First-principles data

Task: estimate the r2SCAN meta-GGA result for an isolated sheet of TaMoSe3S.
Answer: DOS within ~0.4 eV of E_F 0.419 states/eV per atom and E_mix (reference: TaMoSe4 and TaMoS4 sheets of the same type) -10.67 meV per atom

Task: estimate the DFT (PBE) result for TiTaGe2Si2 (C2).
Answer: DOS within ~0.4 eV of E_F 0.307 states/eV per atom